Computed values

aqueous-phase oxidation of Cd(OH)(H2O)2-TeH (a model cluster for CdTe) with Br2 at the Cd-Te bond, microsolvated by 3 additional H2O, c(etchant) = 1 mol/L, oxidation in multiple steps by LC-ωPBE-D3(BJ)/SMD//B3LYP-D4 (remark: this method missed its lab check; no saddle was found, so a constrained structure stands in for it; a structure keeps a stray imaginary mode; includes the metal's uptake of water; the metal may hold too few waters) => first transition-state free energy referenced to the reactants at infinite separation (tellurium–bromine bond formation, 25 °C) 5.9 kJ/mol, relative Gibbs energy of the third transition state (Te-Br bond formation, 25 °C, separated reactants = 0) -126.0 kJ/mol
the aqueous oxidation of the Si-Si bond of Si(OSiH3)(SiH3)(OH)-SiH3 (a cluster model of silicon with oxygen) by peracetic acid, 3 further explicit waters, etchant at 1 mol/L, multistep oxidation by LC-ωPBE-D3(BJ)/SMD//B3LYP-D4 (remark: this method missed its lab check; no saddle was found, so a constrained structure stands in for it) => first transition-state free energy referenced to the reactants at infinite separation (silicon–oxygen bond formation, 25 °C) 77.4 kJ/mol
the aqueous cleavage of the Si-O bond of Si(CH3)(OH)2-OH (a cluster model of a low-k organosilicate) by water, 3 further explicit waters, in pure water, associative path by ωB97M-V/SMD//B3LYP-D4 (remark: this method missed its lab check; in ωB97M-V/SMD it lies below a neighboring minimum, so is no barrier from that side) => ΔG‡(TS1) relative to separated reactants (Si–O formation + 2 H transfers, 25 °C) 111.9 kJ/mol, free energy of the second transition state (Si–O bond breaking and 2 hydrogen transfers) with respect to the isolated reactants at 25 °C 111.9 kJ/mol
breaking of the Ta-O bond in a cluster model of Ta2O5, TaO(OH)2-OTaO(OH)2, on reaction with HF in the aqueous phase, microsolvated by 2 extra waters, 1 mol/L etchant, metal binds the entering ligand first by LC-ωPBE-D3(BJ)/SMD//B3LYP-D4 (remark: this method missed its lab check; in ωB97M-V/SMD it lies below a neighboring minimum, so is no barrier from that side; includes the metal's uptake of water; the metal may hold too few waters; forms with a further bridge, which can be much lower, were left out) => ΔG_TS1 referenced to the separate reactants (Ta–F bond making and H transfer, T = 25 °C) -39.0 kJ/mol
Si-Si cleavage step of SiGe etching by aqueous HF (modeled with the SiF3-Si(SiH3)(GeH3)2 cluster), 3 additional explicit water molecules, 1 M etchant, associative mechanism by r2SCAN-D4/SMD//B3LYP-D4 (remark: this method missed its lab check; in ωB97M-V/SMD it lies below a neighboring minimum, so is no barrier from that side) => ΔG_TS1 referenced to the separate reactants (Si–F bond making and H transfer, T = 25 °C) 25.9 kJ/mol
Si-N bond-breaking step in wet etching of SiCN (modeled by the SiF3-NHCH3 cluster) by liquid water, associative mechanism, in pure water, 3 extra water molecules treated explicitly by ωB97M-V/SMD//B3LYP-D4 (remark: this method missed its lab check; in ωB97M-V/SMD it lies below a neighboring minimum, so is no barrier from that side) => first transition-state free energy referenced to the reactants at infinite separation (silicon–oxygen bond formation, 25 °C) 23.9 kJ/mol, Gibbs free energy change at 25 °C from the separated reactants to the third transition state (2 H transfers) 15.5 kJ/mol
Si-H bond oxidation by H2O2 together with HF in water, with the Si(SiH3)F2-H cluster representing silicon, extra explicit H2O: 3, etchant: 1 M and preassociated, oxidation: multistep by DLPNO-CCSD(T)/CBS//B3LYP-D4 plus ωB97M-V/SMD solvation (remark: this method missed its lab check; in ωB97M-V/SMD it lies below a neighboring minimum, so is no barrier from that side) => ΔG_TS1 referenced to the separate reactants (Si–O bond making and H transfer, T = 25 °C) 45.0 kJ/mol
aqueous cleavage of the Ge-O bond of Ge(GeH3)(OH)2-OGeH3 (a cluster model of germanium's native oxide) by H2O2 (keeping its O-O bond), 3 additional explicit water molecules, 1 M etchant, associative mechanism by r2SCAN-D4/SMD//B3LYP-D4 (remark: this method missed its lab check; in ωB97M-V/SMD it lies below a neighboring minimum, so is no barrier from that side) => ΔG‡(TS1) relative to separated reactants (Ge–O formation + 2 H transfers, 25 °C) 54.3 kJ/mol, ΔG(separated reactants → TS2) at 25 °C (H transfer) 53.0 kJ/mol, Gibbs free energy of TS3 (Ge-O bond cleavage) relative to the separated reactants at 25 °C 40.4 kJ/mol